## m-hafnium dioxide, Ir interstitial (Irᵢ), total magnetic moment 1 μB for q = 0 and 0 μB for q = -1, metastable configuration at q = 0
HSE06 results
remark: one charge is never the lowest (negative U); the host also self-traps holes; from an extrapolated curve; such barriers missed their lab check, and real ones can be far lower
Eb,p (classical, CC diagram, q = -1 before capture): 1.90 eV

## beta-Ga2O3 (C2/m), Te on O's site, on the O site with 3 Ga neighbours at a mean 1.91 Å, net spin 0 μB at charge +2 and 1 μB at charge +1
r²SCAN results
remark: a lower electronic state was found; one charge is never the lowest (negative U); the host also self-traps holes; such barriers missed their lab check, and real ones can be far lower
Eb,p (classical, CC diagram, q = +1 before capture): 0.00 eV

## quartz (silicon(IV) oxide) (No. 154), substitutional Cr impurity at the Si site (Cr_{Si}), M_tot = 2 μ_B at q = 0, M_tot = 3 μ_B at q = -1
DD-r2SCAN results
remark: from an extrapolated curve; such barriers missed their lab check, and real ones can be far lower
electron capture barrier Eb (classical, CCD, initial charge state q = 0): 1.41 eV

## InGaZnO4 (P2/m), Sn on Ga's site next to a vacancy of O, with its cations ordered, on the O site with 2 Ga + 2 Zn neighbours at a mean 1.99 Å, net spin 0 μB at charge +3 and 1 μB at charge +2, in a metastable form at charge +3
r²SCAN results
remark: one charge is never the lowest (negative U); the pair isn't bound at some charges; one charge would lose its carrier to a band; the carrier changes its orbital on the way; from an extrapolated curve; such barriers missed their lab check, and real ones can be far lower
electron capture barrier Eb (classical, CCD, initial charge state q = +3): 0.07 eV

## 4H-carborundum (No. 186), substitutional Pd impurity at the Si site (Pd_{Si}), Si_h site, net magnetic moment 2 μB when the charge is 0 and 3 μB when it is -1
HSE06 results
remark: such barriers missed their lab check, and real ones can be far lower
electron capture barrier Eb (classical, CCD, initial charge state q = 0): 1.40 eV
electron capture barrier from Marcus theory (initial charge state 0): 1.62 eV
Marcus barrier for valence-band hole capture by the -1 charge state: 1.30 eV

## germanium, Cu at a substitutional site (Cu_{Ge}), M_tot = 1 μ_B at q = 0, M_tot = 2 μ_B at q = -1
r²SCAN results
remark: the spin is unsure; depends on the cell's size; the carrier changes its orbital on the way; from an extrapolated curve; such barriers missed their lab check, and real ones can be far lower
electron capture barrier Eb (classical, CCD, initial charge state q = 0): 0.70 eV

## gallium mononitride, Ga-on-N antisite (Ga_{N}), total magnetic moment 1 μB for q = +3 and 2 μB for q = +2, metastable configuration at q = +2
HSE06 results
remark: one charge is never the lowest (negative U); one vibration describes it poorly; from an extrapolated curve; such barriers missed their lab check, and real ones can be far lower
electron capture barrier Eb (classical, CCD, initial charge state q = +3): 0.27 eV
Eb,p (classical, CC diagram, q = +2 before capture): 0.08 eV

## elemental silicon, B interstitial (Bᵢ), M_tot = 0 μ_B at q = +1, M_tot = 1 μ_B at q = 0
HSE06 results
remark: one charge is never the lowest (negative U); the carrier changes its orbital on the way; such barriers missed their lab check, and real ones can be far lower
Eb,p (classical, CC diagram, q = 0 before capture): 0.14 eV